Computed values

When Lu substituting for La in La2Y2Zr3O12 (R-3) (1 in 4) is calculated with DFT-HSE06, the a is 5.686 angstrom, the c lattice constant is 27.01 angstrom, the mean dopant–neighbour distance over the 6 closest atoms is 2.269 angstrom and the relative change in mean atomic volume is -1.407 %.
We ran DFT-r2SCAN on TiPtSi2 (Pmn21) and found that its a is 3.992 angstrom, its lattice parameter b is 5.655 angstrom and its c lattice constant is 5.089 angstrom.
When a vanadium substitutional on W (site 1 of 4) in W<sub>2</sub>Se<sub>3</sub>Te (Pmm2, orthorhombic) (1-in-8 replacement) is calculated with r2SCAN+rVV10, the a is 3.370 angstrom, the lattice parameter b is 13.31 angstrom, the c lattice constant is 5.829 angstrom, the mean dopant–neighbour distance over the 6 closest atoms is 2.496 angstrom and the relative change in mean atomic volume is -0.875 %.
When a Pd substitutional on Ru (site 1 of 2) in Ru<sub>3</sub>Rh<sub>2</sub>CoAl<sub>6</sub> (C2/m, monoclinic) (1-in-6 replacement) is calculated with DFT-r2SCAN, the a is 7.246 angstrom, the lattice parameter b is 12.56 angstrom, the c lattice constant is 4.186 angstrom, the mean dopant–neighbour distance over the 8 closest atoms is 2.618 angstrom and the relative change in mean atomic volume is 0.413 %.
When Fe substituting for Si in Ag2SiS3 (Cmc21) (1 in 6) is calculated with DFT-r2SCAN, the a is 11.48 angstrom, the lattice parameter b is 7.009 angstrom, the c lattice constant is 6.372 angstrom, the mean dopant–neighbour distance over the 4 closest atoms is 2.257 angstrom and the relative change in mean atomic volume is 0.184 %.
When a Sr substitutional on Ti (6-fold site) in epsilon-titanium monoxide (1-in-18 replacement) is calculated with DFT-r2SCAN, the a is 5.043 angstrom, the c lattice constant is 2.909 angstrom, the mean dopant–neighbour distance over the 6 closest atoms is 2.305 angstrom and the relative change in mean atomic volume is 4.098 %.
When P substituting for S in Cd3SSeTe (P63mc) (1 in 6) is calculated with DFT-r2SCAN, the a is 4.348 angstrom, the c lattice constant is 21.72 angstrom, the mean dopant–neighbour distance over the 4 closest atoms is 2.510 angstrom and the relative change in mean atomic volume is -0.185 %.
We ran DFT-r2SCAN on a Cs substitutional on Ba (next to 8 As and 6 Pd) in Ba<sub>2</sub>Pd<sub>3</sub>As<sub>3</sub> (Immm, orthorhombic) (1-in-8 replacement) and found that its a is 4.464 angstrom, its lattice parameter b is 4.567 angstrom, its c lattice constant is 36.17 angstrom, its mean dopant–neighbour distance over the 14 closest atoms is 3.487 angstrom and its relative change in mean atomic volume is 1.018 %.